Formula	Case	Theory	Remark	Result
bare (100)-oriented silicon surface with asymmetric dimers in a primitive (2×2) pattern	Sn atom (in C6H18N3Sn; bonded to 3 N) of reacted Sn(NMe2)4 (split into C6H18N3Sn (on Si) and C2H6N (on Si)), coverage 0.85 per nm²	r²SCAN+rVV10	other products may be lower	minimum Sn–N bond length 2.07 angstrom; distance from Sn to its farthest bonded N neighbor 2.41 angstrom; height along the surface normal, measured from the adsorbate-free slab's topmost heavy atom 2.5 angstrom
pristine NiAl (110) facet	Sn atom (bonded to 4 N, and to Ni of the surface) of intact adsorbed Sn(NMe2)4, coverage 1.08 per nm²	r²SCAN+rVV10	partly dissociated, with a bond stretched by over 18%	minimum Sn–N bond length 2.06 angstrom; distance from Sn to its farthest bonded N neighbor 2.45 angstrom; Sn–Ni bond length to the surface 2.48 angstrom; height along the surface normal, measured from the adsorbate-free slab's topmost heavy atom 2.3 angstrom
Ru(0001)-p(2×2)-O (θ = 1/4, hcp sites)	Sn atom (bonded to 4 N, and to 2 Ru of the surface) of intact adsorbed Sn(NMe2)4, coverage 0.99 per nm²	r²SCAN+rVV10	at best metastable, as a reacted form is lower; a bond of the surface opens	minimum Sn–N bond length 2.07 angstrom; distance from Sn to its farthest bonded N neighbor 2.40 angstrom; length of the shortest bond from tin to surface ruthenium 2.83 angstrom; d_max(Sn–Ru) to the surface 2.89 angstrom; height along the surface normal, measured from the adsorbate-free slab's topmost heavy atom 1.4 angstrom
hydroxylated wurtzite ZnO(0001) (5.6 bridging OH/nm²)	Sn atom (in C6H18N3Sn; bonded to 3 N, and to 2 O of the surface) of the adsorbed product of the step O-H* + Sn(NMe2)4 → O-Sn(NMe2)3* + HNMe2, coverage 0.92 per nm²	r²SCAN+rVV10	the slab has an unscreened polarization field; the product may have lower forms	minimum Sn–N bond length 2.03 angstrom; distance from Sn to its farthest bonded N neighbor 2.25 angstrom; length of the shortest bond from tin to surface oxygen 1.95 angstrom; d_max(Sn–O) to the surface 2.05 angstrom; height along the surface normal, measured from the adsorbate-free slab's topmost heavy atom 1.3 angstrom
OH-terminated α-cristobalite SiO2(101) bearing 4.9 single Si–OH groups per square nanometer	Sn atom (in a molecule with no bond to the surface; bonded to 4 N) of intact adsorbed Sn(NMe2)4, coverage 0.61 per nm²	r²SCAN+rVV10	-	minimum Sn–N bond length 2.03 angstrom; distance from Sn to its farthest bonded N neighbor 2.07 angstrom; height along the surface normal, measured from the adsorbate-free slab's topmost heavy atom 2.6 angstrom